{"compound": "electron-induced heterolytic cleavage SiFClI₂ → SiClI₂⁺ + F⁻ in the gas phase", "method": "PBE0-D3(BJ)//ωB97X-D3(BJ)", "remark": "not checked against measurements", "0 K thermochemical threshold energy [eV]": 10.27}
{"compound": "the gas-phase dissociative ionization e⁻ + TeMeBr → TeBr + CH3⁺ + 2 e⁻", "method": "PBE0-D3(BJ)//ωB97X-D3(BJ)", "remark": "not checked against measurements", "0 K thermochemical threshold energy [eV]": 12.16}
{"compound": "amorphous In-Ga-Zn oxide (In:Ga:Zn = 2:3:1)", "system": "In atom (with a share of the trapped electrons; neighbours O at 2.14, 2.18, 2.26 and 2.56 Å; nearest metal Ga at 2.63 Å; 1.39 Å from the defect) at an O vacancy (charge 0; the missing O was bonded to 1 In and 2 Ga; nearest metals In at 1.4 Å, Ga at 2.0 Å, Ga at 2.5 Å, Zn at 3.5 Å and Ga at 3.5 Å)", "method": "r²SCAN", "remark": "such values missed their lab check, which had only other elements; a learned potential made the glass", "QCC C_Q for In-115 [MHz]": 339, "asymmetry ηQ of the quadrupole coupling tensor": 0.60}
{"compound": "m-HfO₂", "system": "nearest-neighbor Hᵢ–Fᵢ pair, charge -1, spin 1/2, about C1 symmetry, nucleus: Hf with 7 O at 2.08 to 2.27 Å and 1 H at 2.42 Å, with the most spin", "method": "PBEsol on HSE06 geometries", "remark": "this charge is never the stable one", "atomic spin population (Voronoi partitioning) [electrons]": 0.254}
{"compound": "cubic Ge", "space_group": "Fd-3m", "system": "P on Ge's site at the 90° Shockley partial, Burgers vector 1/6⟨112⟩, line along ⟨110⟩, glide plane (111), core structure: glide set, with the double-period reconstruction, one defect per 16.1 Å of line", "method": "HSE06 on r2SCAN geometries", "remark": "the same calculation in r2SCAN missed its lab check in Si; an electronic state is unsure", "defect–dislocation binding energy at EF = EV + 0.04 eV, positive for attraction [eV]": 0.39, "defect–dislocation binding energy at EF = EV + 0.61 eV, positive for attraction [eV]": 0.39}
{"compound": "interstitial Al in amorphous Zr₆₁Ni₃₉", "system": "relaxed from the largest voids, mean over sites", "method": "RPBE on r2SCAN geometries", "remark": "not checked against measurements; a learned potential made the glass; other atoms move most in some hops", "saddle-point solution energy of the lowest-barrier hop vs. bulk Al [eV]": 0.30}
{"compound": "the aqueous equilibrium [SnCl2(OH)4]²⁻ + Cl⁻ + H⁺ ⇌ [SnCl3(OH)3]²⁻ + H2O", "method": "ωB97M-V/SMD//B3LYP-D4 with 12 explicit outer waters", "remark": "not checked against measurements, and ωB97M-V/SMD's mean absolute error on binding constants is 1.8 log units", "logarithmic equilibrium constant log K at 25 °C": 3.8, "standard molar Gibbs energy of reaction at 25 °C [kJ mol⁻¹]": -21.7}
{"compound": "Co(iPr-dad)2 adsorbed on Si-terminated CoSi2(111)", "system": "iPr-dad: 1,4-diisopropyl-1,4-diazabutadiene", "method": "rev-vdW-DF2", "change in zero-point energy upon adsorption [eV]": 0.06, "total net Bader charge summed over the adsorbate atoms [e]": 0.33, "work function change upon adsorption at one adsorbate per 1.49 nm² [eV]": -1.54, "top harmonic vibrational frequency of the adsorbed species [cm-1]": 3106}
{"compound": "orthorhombic Si₂ON₂", "space_group": "Cmc2₁", "system": "Ir_Si", "method": "HSE06", "remark": "spin-orbit coupling matters here, and is left out; less sure for a partly filled d or f shell; the host's gap may be too narrow", "(+/0) thermodynamic transition level above the valence band edge [eV]": 1.96, "(+/0) thermodynamic transition level below the conduction band edge [eV]": 4.64, "(0/−) thermodynamic transition level above the valence band edge [eV]": 3.31, "(0/−) thermodynamic transition level below the conduction band edge [eV]": 3.29, "(−/2−) thermodynamic transition level above the valence band edge [eV]": 4.50, "(−/2−) thermodynamic transition level below the conduction band edge [eV]": 2.10}
{"compound": "O interstitial in amorphous In-Ga-O (In:Ga = 1:2)", "system": "at a site where it rests at charge 0 as a peroxide ion, with O bonded to Ga at 1.88 Å, Ga at 2.12 Å, and O bonded to Ga at 2.00 Å, Ga at 2.01 Å, Fermi level at the conduction band minimum, against ½O2", "method": "r²SCAN", "remark": "a learned potential made the glass; not checked against measurements, and a related check on crystals missed; one site in one model; includes a lasting rearrangement of the glass", "formation energy of the defect in the -2 charge state [eV]": -1.77}
{"compound": "gaseous Rh(C2H4)", "system": "name: (ethylene)rhodium", "method": "ωB97M-V//ωB97X-D3(BJ)", "remark": "not checked against measurements; spin-contaminated", "electron affinity at the fixed neutral geometry [eV]": 0.27, "adiabatic electron affinity EA_ad [eV]": 0.30, "vertical detachment energy of the anion [eV]": 0.30}
{"compound": "electron-induced fragmentation of gas-phase SnF into F⁺, a neutral tin atom and 2 outgoing electrons", "method": "PBE0-D3(BJ)//ωB97X-D3(BJ)", "remark": "not checked against measurements; an atom's spin-orbit lowering may be too small", "0 K thermochemical threshold energy [eV]": 22.25}
{"compound": "silicon vacancy near the interface between SiO₂ and Si₀.₇₅Ge₀.₂₅(001) strained to the Si lattice", "system": "0.6 Å into the Si0.75Ge0.25 from interface 2, at a site bonded to 2 O + 2 Si", "method": "r²SCAN", "remark": "one site in one model; a metastable level in HSE06; includes a wider rearrangement of the stack; not converged with the cell's size; the same calculation in HSE06 missed its lab check", "-1/-2 CTL relative to the Si₀.₇₅Ge₀.₂₅ VBM [eV]": 0.48}
{"compound": "breaking of the Y-O bond by HF(aq) in yttrium silicate modeled as the cluster Y(OH)₂(H₂O)-OSi(OH)₃", "system": "3 further explicit waters, etchant at 1 mol/L, a path on which the metal first binds the new group", "method": "r2SCAN-D4/SMD//B3LYP-D4", "remark": "this method missed its lab check; includes the metal's uptake of water; the metal may hold too few waters; forms with a further bridge, which can be much lower, were left out", "ΔG of the reactant complex vs. separated reactants (25 °C) [kJ mol⁻¹]": -75.1, "activation free energy from the separated reactants to the first transition state (Y–F bond formation) at 25 °C [kJ mol⁻¹]": -54.5, "ΔG(INT1) at 25 °C relative to separated reactants (scissile bond intact, incoming non-water ligand coordinated to the metal) [kJ mol⁻¹]": -96.0, "relative Gibbs energy of TS2 (2 H transfers, 25 °C, separated reactants = 0) [kJ mol⁻¹]": -76.6, "second-intermediate free energy referenced to the free reactants (bond not yet broken, entering group other than water bonded to the metal, 25 °C) [kJ mol⁻¹]": -71.6, "G_rel of the 3rd TS (Y-O bond-breaking step, T = 25 °C, zero at isolated reactants) [kJ mol⁻¹]": -57.9}
{"compound": "gas-phase dissociative ionization e⁻ + RhCp(C2Me2)(CO) → Rh(C2Me2)(CO) + Cp⁺ + 2 e⁻", "system": "C2Me2: 2-butyne", "method": "ωB97M-V//ωB97X-D3(BJ)", "remark": "not checked against measurements", "0 K thermochemical threshold energy [eV]": 11.68}
{"compound": "orthorhombic NbNiGe", "space_group": "Pnma", "system": "r2SCAN structure, axes b < a < c", "method": "r2SCAN + Boltzmann transport with a constant mean free path", "remark": "this method missed its lab check; the bands' parts of the mean Hall coefficient nearly cancel, so unequal scattering could change even its sign; so anisotropic that a polycrystal's value can lie far from the mean", "Hall carrier concentration nH at 295 K (from the magnitude of the mean RH) [×10²² cm⁻³]": 16.2, "Hall mobility per nm of mean free path at 295 K [cm2/V·s]": 0.200}